Simulation summary

r2SCAN shifted to the HSE06 gap with spin–orbit coupling run on rhombohedral CsBiIn2Br6 in R3 finished: zero-frequency electronic refractive index = 2.29, ε_inf = 5.23, real part of the complex refractive index at 589 nm = 2.50, Δn(λ → ∞) = 0.027, Δn(589 nm) = 0.309, optical absorption edge at 1 μm⁻¹ (direct transitions only) = 1.45 eV
DFT (r2SCAN) run on rhombohedral La2NS in R-3m finished: stiffness coefficient c11 = 161 GPa, stiffness coefficient c12 = 70.0 GPa, stiffness coefficient c13 = 75.3 GPa, stiffness coefficient c33 = 163 GPa, stiffness coefficient c44 = 67.6 GPa, stiffness coefficient c14 = 13.6 GPa